rhombohedral LaGaO3 in R-3c, Pb substituting for Ga, 1 in 8 by DFT (r2SCAN) -> total spin magnetic moment of the cell 1 μB, maximum spin magnetic moment on a single atom 0.209 μB
monoclinic CrRh$_5$ in Cm by DFT (PBEsol) -> cell length a 9.728 Å, lattice constant b 2.670 Å, c-axis lattice parameter 6.269 Å, density 11.92 g/cc, average nearest-neighbor distance ⟨d$_{NN}$⟩ 2.574 Å, conventional unit cell angle β 104.3 °
alpha-dicobalt silicide, lithium-on-cobalt substitution ($\mathrm{Li_{Co}}$) (site 1 of 2), substitution level 1/16 by MACE-MPA-0 (machine-learned potential) -> ΔE$_{sub}$ 0.18 eV
NbW4S8Se2 in Cm by TASK -> density of states N(E) averaged over approximately E$_F$ ± 0.4 eV 0.224 states/eV per atom
orthorhombic W$_3$SeS in Cmcm by rVV10 -> E$_{form}$ 0.06 eV per atom
monoclinic Hf$_2$ZrNiPd$_3$As$_4$ in Cm by DFT (r2SCAN) -> E$_{form}$ -0.78 eV per atom
monoclinic FrAg$_2$CuSe$_2$ in C2/m, neutral silver on the copper site ($\mathrm{Ag_{Cu}}$), 24 atoms/cell by HISS -> calculated largest eigenvalue gap in the neighborhood of the Fermi level 3.046 eV, calculated ε(lowest unoccupied) − ε(highest occupied) 3.046 eV
monoclinic ZnW$_2$Cu$_{12}$ in C2/m by PET-OMat-S (machine-learned potential) -> bulk modulus K 151 GPa